Simulation summary

We ran r2SCAN+rVV10 on V_Ag⁰ in Ag2As2Si in #122 (under silver-rich conditions) and found that its formation energy E_f is 0.2 eV.
We ran r2SCAN+rVV10 on V_Se⁰ in Al2Ge3Se2 in #166 (under selenium-rich conditions) and found that its formation energy E_f is 4.2 eV.